First-principles data

With HSE06, we obtain for Hf-site Sn in monoclinic hafnium oxide (P21/c, No. 14) (charge -1, spin 1/2, about C1 symmetry, nucleus: O with 3 Hf at 2.09 to 2.21 Å and 1 Sn at 2.36 Å, 2.36 Å from the atom with the most spin) (remark: this charge is never the stable one) a ¹⁷O A_iso of -61.5 MHz, an axial component of the ¹⁷O hyperfine tensor, (A∥ − A_iso)/2 of -6.15 MHz, a ¹⁷O quadrupole coupling constant of -1.34 MHz, a quadrupolar asymmetry parameter ηQ of 0.19, a N↑ − N↓ in the atom's Voronoi cell of 0.056 electrons and a site-projected net spin of s character (PAW sphere) of 0.007 electrons.